We ran DD-PBE0 on HSE06 geometries on a C-on-Si substitution adjacent to interstitial O in beta-Si3N4 (charge -1, spin 1/2, about C1 symmetry, nucleus: N with 2 Si at 1.71 Å, with the most spin) (remark: this charge is never the stable one) and found that its ¹⁴N isotropic hyperfine coupling constant is 24.7 MHz, its ¹⁴N anisotropic hyperfine constant b (A∥ = a + 2b) is 37.3 MHz, its e²Qq/h (¹⁴N) is 5.39 MHz and its Voronoi spin population of the atom is 0.788 electrons.
We ran rev-vdW-DF2 on NH2(ads) on Cu(111) (remark: this method missed its lab check) and found that its formation energy with NH3(g) and H2(g) as reference states is 0.07 eV.
When a single molybdenum atom on the (100) face of iridium is calculated with r2SCAN+rVV10, the nearest-neighbor Ir distance at the saddle point of the minimum-barrier hop is 2.27 angstrom, the saddle-point height over the outermost atom of the clean surface, lowest-energy hopping path is 1.77 angstrom, the Bader charge in the transition state (TS) of the easiest hop is 0.81 e and the absolute Hirshfeld spin moment of the adatom at the saddle point of the easiest hop is 1.15 μ_B.
We ran PBEsol on the tetragonal polymorph of ZrO2 (P42/nmc) with tin replacing 12.5% of the host cations (stress-free, one quasi-random Zr28Sn4O64 cell) (remark: the same calculation in r2SCAN+rVV10 missed its lab check) and found that its ΔE relative to the polar Pca2_1 phase is 20.9 meV per formula unit.
We ran r2SCAN+rVV10 on the etch step (*Ge)(*GeH)(*Si)Si(OH) + HCl(g) → (*Ge)(*GeH)(*Si)SiCl + H2O(g) (HCl replacing OH) on Si0.5Ge0.5(100), with OH on each dimer's Si and H on its Ge, on alternate sides of the row (at the Si that starts bonded to O at 1.66, Si at 2.36, Ge at 2.40 and Ge at 2.47 Å, whose 1.66 Å bond breaks, 1.22 nm² cell) (remark: this method missed its lab check on barriers; one random arrangement of the alloy) and found that its reaction barrier measured from the adsorbed initial state is 0.81 eV, its barrier height relative to the separated reactants is 0.32 eV and its activation energy of the reverse reaction starting from the adsorbed products is 0.97 eV.
When SiCl2F2* dissociation into SiCl2F* and F* on the Si-terminated C49-TiSi2(021) surface (a < c < b) is calculated with rev-vdW-DF2, the length of the breaking Si-F bond in the transition state is 1.69 angstrom, the absolute value of the transition-state imaginary frequency, frozen slab is 90 1/cm, the net adsorbate charge at the transition state from Bader analysis is -0.36 e and the ΔZPE‡ (forward) is -0.04 eV.
When a free-standing (100) film of 6 cation layers cut from monoclinic (P21/c) HfO2 (with 3 H2O taken up on each face per 27 Å² cell) is calculated with r2SCAN+rVV10 (remark: not checked against measurements; some molecules are loosely bound and turn easily; sensitive to the arrangement of H), the absolute difference in E_vac between the top and bottom surfaces is 1.23 eV and the ionization energy shift with respect to the bare film (referenced to the bulk band edge, average of both faces) is -0.82 eV.
We ran r2SCAN on a Sn-on-C substitution in 4H-SiC (4H polytype, hexagonal (h) C site, charge +1, 1 unpaired electron) (remark: rough, as its electronic state depends on the k-points) and found that its minimum principal value of the onsite force-constant tensor Φii of the tin atom is 19.5 eV/Å², its on-site IFC of Sn (intermediate axis) is 25.2 eV/Å² and its largest eigenvalue of the on-site force-constant matrix of Sn is 26.9 eV/Å².
When polar orthorhombic (Pca21) ZrO2 with Y on 12.5% of the cation sites and F on 6.25% of the anion sites (stress-free, one quasi-random Zr28Y4O60F4 cell, single domain, axis 1 the long one and 3 along the polarization as counted from fluorite) is calculated with HSE06 (remark: not checked against measurements), the 33 component of the piezoelectric strain tensor d is -1.3 pm/V, the 31 component of the piezoelectric strain tensor d is -3.6 pm/V, the 32 component of the piezoelectric strain tensor d is -2.0 pm/V, the 15 component of the piezoelectric strain tensor d is -3.4 pm/V, the 24 component of the piezoelectric strain tensor d is 7.0 pm/V and the effective piezoelectric coefficient d33,f of a clamped film along c is -3.01 pm/V.
When the gas-phase dissociative ionization e⁻ + Sb(SH)3 → Sb(SH)2 + SH⁺ + 2 e⁻ is calculated with ωB97M-V//ωB97X-D3(BJ) (remark: not checked against measurements), the thermochemical onset at 0 K is 12.90 eV.
When Al-doped ferroelectric orthorhombic HfO2 (Pca2_1) with 12.5% of the cations substituted, the dopants clustered on neighboring sites and charge-compensating vacancies on 3.12% of the O sites (stress-free, Hf28Al4O62 cell, single domain, axis 1 the long one and 3 along the polarization as counted from fluorite) is calculated with PBEsol (remark: not checked against measurements), the elastic stiffness coefficient c44 (Voigt notation) is 85 GPa, the elastic stiffness coefficient c55 (Voigt notation) is 58 GPa and the elastic stiffness coefficient c66 (Voigt notation) is 112 GPa.
When a N-on-O substitution in periclase (MgO) (charge +1, spin 1, about D3d symmetry, nucleus: O with 6 Mg at 2.09 to 2.11 Å, 5.94 Å from the atom with the most spin, mean of 6 alike) is calculated with DD-PBE0 on HSE06 geometries, the ¹⁷O Fermi contact term is -0.16 MHz, the ¹⁷O anisotropic hfi parameter (A∥ − a)/2 is -0.23 MHz, the ¹⁷O CQ is -0.14 MHz and the Voronoi spin population of the atom is 0.002 electrons.